Simulation summary

DFT-r2SCAN predicts that trigonal SrPd2O6 in P-31m, #162 has a density of electronic states g(E) within roughly 0.2 eV on either side of the Fermi level of 1.073 states/eV per atom, a Hill shear modulus of 33.79 GPa, a Hill-averaged Young's modulus of 90.96 GPa, an elastic stiffness coefficient c11 of 184.2 GPa, an elastic stiffness coefficient c12 of 108.8 GPa and an elastic stiffness coefficient c13 of 67.48 GPa.